{"formula": "SiCl2N(CH3)2 adsorbed on Ru/Si-terminated CsCl-type RuSi(110)", "xc": "r2SCAN+rVV10//rev-vdW-DF2", "remark": "the same calculation in rev-vdW-DF2 missed its lab check", "formation energy with gas-phase CH4, NH3, SiH4, HCl and H2 molecules as reference [eV]": -1.91}
{"formula": "the gas-phase dissociation Et2O⁺ → OEt + C2H5⁺", "case": "parent molecule: diethyl ether", "xc": "ωB97M-V//ωB97X-D3(BJ)", "remark": "not checked against measurements; a structure keeps a stray imaginary mode", "energy change on dissociation at 0 K [eV]": 2.18}